DFT results

1. Al2O3 on In3GaZn2O8 (both amorphous), O vacancy with added S (charge 0; 0.4 Å into the amorphous Al2O3 from the interface; nearest its centre are S at 0.0 Å, Al at 2.3 Å and Al at 2.4 Å) in a stack: PBEsol on HSE06 geometries (remark: atoms' shifts narrowly missed their lab check; one small model of the interface; includes a wider rearrangement of the stack) initial-state contribution to the defect-induced In 3d binding-energy shift ΔE_B of an individual atom 3.2 Å from the defect center (algebraically lower of 2 distinct shifts at that distance) 0.17 eV, defect-induced initial-state In 3d binding-energy shift for one atom 3.2 Å from the defect center (higher-valued of 2 site types at that distance) 0.33 eV